tetragonal Cr-Pt-In compound CrPt2In (space group P4/mmm) (+2.4% biaxial strain in the (001) plane, other dimensions held) was studied in PBEsol+DMFT, where its long-time d-shell moment in the paramagnet (maximum over sites) equals 4.328 Bohr magnetons and its max. instantaneous d moment equals 4.415 Bohr magnetons. Within PBEsol+DMFT, orthorhombic Cu3F8Te (space group C222) is found to have a long-time d-shell moment in the paramagnet (maximum over sites) of 0.000 Bohr magnetons, a max. instantaneous d moment of 0.082 Bohr magnetons and a quasiparticle mass renormalization of 1.000. orthorhombic cesium rubidium manganese fluoride CsRbMnF5 (space group Pmmm) was studied in PBEsol+DMFT, where its long-time d-shell moment in the paramagnet (maximum over sites) equals 3.919 Bohr magnetons and its max. instantaneous d moment equals 3.969 Bohr magnetons. rhombohedral Zr-Mn-Zn-Hg compound ZrMnZn3Hg (space group R3m) (+2.4% uniaxial strain along [0001]) was studied in PBEsol+DMFT, where its long-time d-shell moment in the paramagnet (maximum over sites) equals 2.405 Bohr magnetons and its max. instantaneous d moment equals 2.965 Bohr magnetons. Within PBEsol+DMFT, monoclinic Ge5SiTi2Zr (space group C2) is found to have a long-time d-shell moment in the paramagnet (maximum over sites) of 0.079 Bohr magnetons, a max. instantaneous d moment of 1.630 Bohr magnetons and a quasiparticle mass renormalization of 1.087. Within PBEsol+DMFT, cubic Fe-In compound Fe3In (space group Pm-3n) (on the lattice of Fe3Cd) is found to have a long-time d-shell moment in the paramagnet (maximum over sites) of 2.075 Bohr magnetons and a max. instantaneous d moment of 2.493 Bohr magnetons. cubic cesium manganese chloride (space group Pm-3m) (+3% biaxial strain in the (001) plane) was studied in PBEsol+DMFT, where its long-time d-shell moment in the paramagnet (maximum over sites) equals 4.857 Bohr magnetons and its max. instantaneous d moment equals 4.871 Bohr magnetons. Within PBEsol+DMFT, trigonal Co-Cu compound CoCu2 (space group P-3m1) (+3% biaxial strain in the (0001) plane) is found to have a long-time d-shell moment in the paramagnet (maximum over sites) of 0.985 Bohr magnetons, a max. instantaneous d moment of 1.653 Bohr magnetons and a quasiparticle mass renormalization of 2.742.